{"formula": "In₂GaSb₃", "sg": "Imm2", "case": "(010) surface, 20.3 Å thin film", "xc": "HSEsol", "IP [eV]": 4.86}
{"formula": "Ca₂Mg₅Y", "sg": "I4/mmm", "xc": "LDA", "average DOS within approximately ±0.4 eV of the Fermi level [states/eV per atom]": 0.669}
{"formula": "Au5In8Sb2", "sg": "Cm", "case": "neutral In vacancy (site 3 of 8), 45-atom cell", "xc": "HSE06", "remark": "doubtful", "average DOS within approximately ±0.4 eV of the Fermi level [states/eV per atom]": 0.290}
{"formula": "Y6Ga2Al", "sg": "P-62m", "case": "(10-10) surface, 6.7 Å film", "xc": "r²SCAN", "mean NN distance [Å]": 2.947, "slab thickness d between the centres of the outermost atoms [Å]": 5.381, "minimum nearest-neighbour distance [Å]": 2.894}
{"formula": "cubic BaSnO3", "sg": "Pm-3m", "case": "Y substituting for Sn, 1 in 8", "xc": "OFR2", "remark": "doubtful", "total spin magnetic moment of the cell [μ_B]": 0.001, "highest spin magnetic moment among all atomic sites [μ_B]": 0.000}
{"formula": "VSn₂S₆", "sg": "R3̄", "case": "sheet, 1L", "xc": "rVV10", "remark": "doubtful", "vacuum work function [eV]": 6.37}
{"formula": "Fe₄Ni", "sg": "R3̄m", "observed": "Fe0.8Ni0.2 (alloy): saturation moment per atom = 2.22 μB", "xc": "r2SCAN-L", "net spin moment [μ_B/atom]": 2.27}
{"formula": "gold dialuminide (AuAl₂)", "case": "(311) film, around 13 angstroms thick, outermost aluminum swapped out for gallium", "xc": "HSE06", "average DOS within approximately ±0.2 eV of the Fermi level [states/eV per atom]": 0.372}
{"formula": "BeHgS₂", "sg": "P4̄m2", "case": "In-for-Hg substitution, 1 out of 8", "xc": "PBEsol", "ΔE_sub [eV]": 0.37}
{"formula": "Y2Sc2AlN5", "sg": "C2/m", "xc": "PBEsol", "polycrystalline shear modulus in the Voigt-Reuss-Hill approximation [GPa]": 126.0, "Young's modulus (Voigt–Reuss–Hill average) [GPa]": 310.2, "polycrystalline Poisson's ratio ν (Hill average)": 0.231, "longitudinal sound speed in the polycrystalline material [km/s]": 8.422, "transverse wave speed cT in a polycrystalline solid [km/s]": 4.983}
{"formula": "YAsO", "sg": "Imm2", "case": "(100) surface, 3.9 Å thin film", "xc": "r²SCAN", "mean NN distance [Å]": 2.308, "slab thickness d between the centres of the outermost atoms [Å]": 4.154, "minimum nearest-neighbour distance [Å]": 2.162}
{"formula": "MgZrSb", "case": "(100) film, ca. 11 Å thick, in the ordered crystal's own setting, outermost Mg sites occupied by In", "xc": "HSEsol", "vacuum work function [eV]": 4.06}